Computed values

Compound & Symmetry & System & Theory & Formation energy [eV] \\
\hline
WMo$_3$S$_4$Se$_4$ & P3m1 & V$_{\mathrm{S}}^{0}$ defect (site 2 of 4), 36-atom host supercell, chemical potentials taken from the elemental phases & MACE-MPA-0+D3(BJ) (machine-learned potential) & 3.11 \\